ZrN(100) + 9.5 F/nm² (adsorbed on the bare surface), surface area of 0.84 nm² per cell
functional: r2SCAN+rVV10
remark: a rebuilt layer, which a real surface needn't reach; its electronic state is in doubt
electron work function: 5.36 eV
ΔΦ relative to the unmodified surface: 3.07 eV

trigonal ditantalum nitride (space group P-3m1), free-standing [0001] nanowire (d = 0.79 nm), Ta12N6 per period, 18 atoms in total
functional: PBEsol on rescaled r2SCAN geometries
remark: this method missed its lab check on elements' work functions
Φ: 3.84 eV

tetragonal Os2Al3 (space group I4/mmm), free-standing [100] nanowire (d = 1.06 nm), Al12Os8 per period, 20 atoms in total
functional: RPBE on rescaled r2SCAN geometries
remark: this method missed its lab check on elements' work functions
Φ: 4.16 eV

cubic purple plague (space group Fm-3m), freestanding 1.7-nm-thick (100)-oriented thin film, 11-atomic-layer slab with two Al-terminated surfaces
functional: RPBE on rescaled r2SCAN geometries
remark: this method missed its lab check on elements' work functions
Φ: 4.27 eV

cubic triniobium aluminide (space group Pm-3n), free-standing [100] nanowire (d = 0.42 nm), AlNb3 per period, 4 atoms in total
functional: RPBE on rescaled r2SCAN geometries
remark: this method missed its lab check on elements' work functions; counted from a Fermi level inside its gap
Φ: 3.69 eV

cubic ruthenium aluminide (space group Pm-3m), freestanding 1.12-nm-thick (111)-oriented thin film, 13-atomic-layer slab, Al termination on both surfaces, ordered F overlayer adsorbed on the upper one at a coverage of 6.5 atoms/nm²
functional: r2SCAN
remark: this method missed its lab check on elements' work functions
electron work function W, mean of the top and bottom sides: 5.04 eV

trigonal Cu2Al3 (space group P-3m1), free-standing [10-10] nanowire (d = 0.99 nm), Al22Cu16 per period, 38 atoms in total
functional: r2SCAN
remark: this method missed its lab check on elements' work functions; magnetic here, unlike the bulk, perhaps spuriously
Φ: 4.46 eV

O-exchanged, initially bare NbN(100) (5.2 N nm⁻² replaced), surface area of 0.78 nm² per cell
functional: r2SCAN+rVV10
remark: the slab may be too thin
electron work function: 4.54 eV
ΔΦ relative to the unmodified surface: 1.36 eV

cubic osmium monosilicide (space group Pm-3m), free-standing [111] nanowire (d = 0.44 nm), Os3Si3 per period, 6 atoms in total
functional: PBEsol on rescaled r2SCAN geometries
remark: this method missed its lab check on elements' work functions
Φ: 4.63 eV

NiAl(110) + 8.7 N/nm² (adsorbed on the bare surface), surface area of 0.92 nm² per cell
functional: RPBE//r2SCAN+rVV10
remark: a rebuilt layer, which a real surface needn't reach; r2SCAN+rVV10 missed its lab check on level shifts
electron work function: 3.81 eV
ΔΦ relative to the unmodified surface: -0.81 eV

orthorhombic titanium disilicide (space group Fddd), free-standing [100] nanowire (d = 2.03 nm), axes chosen so that a < b < c, 111-atom Ti37Si74 repeat unit
functional: PBEsol on rescaled r2SCAN geometries
remark: this method missed its lab check on elements' work functions
Φ: 4.19 eV

initially bare Nb(110), after adsorbing 6.5 F per nm², 0.92 nm² cell
functional: rev-vdW-DF2//r2SCAN+rVV10
remark: r2SCAN+rVV10 missed its lab check on level shifts
electron work function: 4.65 eV
ΔΦ relative to the unmodified surface: -0.07 eV

cubic silver (space group Fm-3m), freestanding 1.19-nm-thick (111)-oriented thin film, 5 layers of atoms, upper face decorated with ordered oxygen adatoms at an areal density of 6.9 nm⁻²
functional: PBEsol on rescaled r2SCAN geometries
remark: this method missed its lab check on elements' work functions
electron work function W, mean of the top and bottom sides: 5.53 eV

tetragonal tantalum arsenide (space group I41md), freestanding 2.93-nm-thick (001)-oriented thin film, thickness: 20 atomic layers, surfaces: nonequivalent, top termination: Ta
functional: r2SCAN
remark: this method missed its lab check on elements' work functions; magnetic here, unlike the bulk, perhaps spuriously
electron work function W, mean of the top and bottom sides: 4.65 eV

tetragonal ditungsten nitride (space group I41/amd), free-standing [100] nanowire (d = 0.46 nm), W4N2 per period, 6 atoms in total
functional: RPBE on rescaled r2SCAN geometries
remark: this method missed its lab check on elements' work functions; run without spin, though it may be magnetic
Φ: 3.44 eV

Pd2Si (space group P-62m), free-standing 0.87 nm diameter [2-1-10] nanowire, 27 atoms per repeat, as Pd18Si9
functional: RPBE on rescaled r2SCAN geometries
remark: this method missed its lab check on elements' work functions; partly reconstructed from the ideal cut
Φ: 4.27 eV